| Compound | Case | Method | Onset energy of strong light absorption (abs. coeff. 10/μm) [eV] | Power reflection coefficient at 589 nm [%] | n(589 nm) | Extinction coefficient k at 589 nm | n(193 nm) | Extinction coefficient k at 193 nm |
|---|---|---|---|---|---|---|---|---|
| rhombohedral double perovskite Ba$_2$BiSbO$_6$ | biaxially strained by -1% in the (0001) plane | HSE06 | 4.012 | 13.18 | 2.140 | 0.000 | 1.982 | 0.828 |